DFT results

At the r²SCAN level, Ag3CuBr8 (space group R-3m) (at a pressure of 1 GPa) shows a reflectance at 589 nm of 34.41 %, a refractive index at 589 nm of 1.038, an extinction coefficient at 589 nm of 1.475, a refractive index at 193 nm of 2.172 and an extinction coefficient at 193 nm of 0.648. At the GGA-PBEsol level, PtCo3Al4 (space group P4/mmm) (+0.75% uniaxial strain along [110]) shows a reflectance at 589 nm of 47.46 %, a refractive index at 589 nm of 2.599, an extinction coefficient at 589 nm of 2.615, a refractive index at 193 nm of 2.158 and an extinction coefficient at 193 nm of 2.336. According to r²SCAN, Pd5PbAs (space group P4/mmm) (keeping the Pd5PbP lattice) has a reflectance at 589 nm of 64.49 %, a refractive index at 589 nm of 2.915, an extinction coefficient at 589 nm of 4.184, a refractive index at 193 nm of 1.610 and an extinction coefficient at 193 nm of 1.706. According to LDA, TiAgAl3 (space group P3m1) has a reflectance at 589 nm of 42.87 %, a refractive index at 589 nm of 2.955, an extinction coefficient at 589 nm of 2.247, a refractive index at 193 nm of 0.811 and an extinction coefficient at 193 nm of 2.259.